Calculated properties

| formula | system | theory | remark | result |
|---|---|---|---|---|
| (110) surface of molybdenum carrying 3.6 Cl per nm² on the terrace | etch step *MoCl3 + *Cl → MoCl4(g) (the Mo is an adatom, and takes Cl from the terrace), lateral cell area of 1.12 nm² | rev-vdW-DF2//r²SCAN+rVV10 | not checked against measurements | reaction energy (to the adsorbed product in its lowest form found) -0.12 eV |
| the reaction Ta(NH3)Cl4* → Ta(NH3)Cl3* + Cl* on N-terminated ε-TaN(10-11) | - | RPBE//rev-vdW-DF2 | this method puts whole depositions too far uphill | reaction energy (each species adsorbed separately) -0.88 eV |
| NiSi(010) surface step CH₃CH(ad) → CH₂CH(ad) + H(ad) (Ni/Si-terminated, cell edges b < a < c) | - | optB88-vdW//rev-vdW-DF2 | not checked against measurements | reaction energy (each species adsorbed separately) 0.18 eV |
| amorphous SiO2 with 4.1 OH per nm² | reaction O-[C5H13O2Si]* + Hf(MeCp)2Me(OMe) → O-Hf(MeCp)2(OMe)* + [C5H13O2Si]Me (Hf(MeCp)2Me(OMe) = methoxo(methyl)bis(methylcyclopentadienyl)hafnium) at a full inhibitor layer of trimethoxy(propyl)silane (bound by Si(nPr)(OMe)3 + H* → SiC5H13O2* + CH4O; 2.8 per nm²), less one molecule per cell,, 1.45 nm² cell | ωB97M-V//r²SCAN+rVV10 | not checked against measurements; a spectator ligand has slipped on or left its metal; one patch of a glass that a learned potential made; the slab has a lower form | reaction energy (from the separated reactants to the adsorbed products) 0.14 eV |
| a-HfO₂ with a surface OH coverage of 6.7 per nm² | reaction APTES → C9H22NO3Si* + H* (by N-H scission; APTES = (3-aminopropyl)triethoxysilane), lateral cell area: 1.19 nm² | optB88-vdW//r²SCAN+rVV10 | not checked against measurements; one patch of a glass that a learned potential made | reaction energy (from the separated reactants to the adsorbed products, with the surface annealed) -1.27 eV |
| clean Si(001)-2×1, with one Sn atom just under the site | reaction AsH3(g) → AsH2* + H* (dissociative adsorption) at the two atoms of one dimer (bare Si and bare Si), 2.36 nm² cell | HSE06-D3(BJ)//r²SCAN+rVV10 | not checked against measurements | reaction energy (from the separated reactants to the product) -2.55 eV |
| Si₀.₅Ge₀.₅(100)-(2×1), with one Cl on each dimer atom | etch step (*Si)SiCl3 + Cl(g) → *Si• + SiCl4(g) (Cl• breaking the last Si-Si back bond; once the site has reacted with 2 Cl2), lateral cell area of 1.22 nm² | r²SCAN+rVV10 | not checked against measurements; includes the strain of a crowded layer; one random arrangement of the alloy; other bonds change too; without the halogen atom's spin-orbit coupling | reaction energy (from the separated reactants to the separated products) -4.21 eV; reaction energy (from the separated reactants to the adsorbed products, before desorption) -4.53 eV |
| Si(100)-(2×1) surface with one OH and one H per dimer and all OH groups aligned on one side of the row | reaction O-H* + SiMe3(NMe2) → O-SiMe3* + HNMe2 (SiMe3(NMe2) = (dimethylamino)trimethylsilane), lateral cell area: 1.18 nm² | rev-vdW-DF2//r²SCAN+rVV10 | not checked against measurements | reaction energy (from the separated reactants to the adsorbed products) -1.22 eV; reaction energy (from the separated reactants to the separated products) -0.91 eV; desorption energy of the gaseous product 0.31 eV |
| amorphous Ta2O5 with 4.7 OH per nm² | reaction Ru(EtCp)(NC4H4) → RuC11H13N(H)* (in which the surface's O-H bond parts, with what it took from the surface in brackets; Ru(EtCp)(NC4H4) = (ethylcyclopentadienyl)(pyrrolyl)ruthenium), 1.27 nm² cell | r²SCAN+rVV10 | not checked against measurements; one patch of a glass that a learned potential made; the path is probably at a poor site; the slab has a lower form | reaction energy (from the separated reactants to the adsorbed products) -1.74 eV |
| clean (111) surface of rhodium | reaction BuSH → SBu* + H* (by S-H scission; BuSH = butanethiol), lateral cell area: 0.99 nm² | RPBE//r²SCAN+rVV10 | not checked against measurements; its electronic state is in doubt; r2SCAN+rVV10's magnetism here may be an artefact | reaction energy (from the separated reactants to the adsorbed products, with the surface annealed) -1.29 eV |
| the reaction CH3CH2C(O)CHCHCHCH* + O* → CH3CH2C(O)CHCHCHC* + OH* on Ru(0001) | - | RPBE//rev-vdW-DF2 | not checked against measurements | reaction energy (each species adsorbed separately) 0.35 eV |
| OSG network (SiCOH) of composition Si₂₇C₁₈O₄₅H₅₄ with 1.5 silicon atoms per CH3 group | reaction Si-O + NH3 → Si-NH2 + H-O of one molecule with one Si-O bond, scission of a representative 1.61 Å bond, with 4 O around the attacked silicon and 2 Si subtending 145° at the leaving oxygen | rev-vdW-DF2 on r²SCAN+rVV10 geometries | the same calculation in r2SCAN+rVV10 missed its lab check on reaction energies; the glass is a bond-switching model | reaction energy (from the free gas and the empty glass, negative if favourable) 0.65 eV |
| clean (110) surface of tungsten | reaction HfCp2Me2 → Hf(C5H5)2Me* + Me* (HfCp2Me2 = bis(cyclopentadienyl)dimethylhafnium) at a full inhibitor layer of butanal (bound by butanal → C4H7O* + ½ H2; 4.0 per nm²), lateral cell area: 1.48 nm² | rev-vdW-DF2//r²SCAN+rVV10 | not checked against measurements; a product has no bond to the surface, and might desorb; other bonds change too; the inhibitors move aside, over an unknown barrier | reaction energy (from the separated reactants to the adsorbed products) -1.55 eV |
| Si-rich a-SiN:H with 13 at.% H (Si₅₂N₅₆H₁₆ model) | reaction Si-H + HF → Si-F + H2 of one molecule with one Si-H bond, at one 1.49 Å bond picked for a low transition state, with the attacked Si bonded to 1 H, 2 N and 1 Si, and the leaving H to 1 Si | PBE0-D3(BJ) on r²SCAN+rVV10 geometries | the same calculation in r2SCAN+rVV10 missed its lab check on reaction energies; the glass is a bond-switching model | reaction energy (from the free gas and the empty glass, with the by-product removed to the gas, negative if favourable) -1.31 eV |
| dissociation of cyclo[CH₂CH₂CH₂CHCHCH]* into chd* and H* on the Cu(111) surface | chd: 1,3-cyclohexadiene | r²SCAN+rVV10//rev-vdW-DF2 | not checked against measurements | reaction energy (each species adsorbed separately) 0.28 eV |
| the reaction NH2* → NH* + H* on Si-terminated TaSi2(10-12) | - | r²SCAN+rVV10//rev-vdW-DF2 | not checked against measurements; the surface itself rearranges | reaction energy (each species adsorbed separately) -0.23 eV |